Computed values

[DFT (PBEsol)] Al₅Mo(10-10) surface (P6₃22, no. 182), t_film = 12.8 Å: electron work function = 4.11 eV
[DFT (PBE)] alumina(11-20) surface (R3m, no. 160), t_film = 10.6 Å: calculated smallest direct gap = 3.597 eV [lab value: bulk Al2O3 (hR10, R-3c): band gap = 8.7 eV (ceramic, >99% purity)]
[DFT (r2SCAN)] In₂PSb (P-4m2, no. 115), neutral indium on the antimony site, 32-atom host supercell: calculated E_gap (HOMO-LUMO) = 0.000 eV
[PBE+D3] AlGaNAs (R3m, no. 160), neutral vacancy on the nitrogen sublattice, 28 atoms per supercell, pure elements as reference (remark: doubtful: it includes the strain energy of another functional's geometry): defect formation energy = 0.51 eV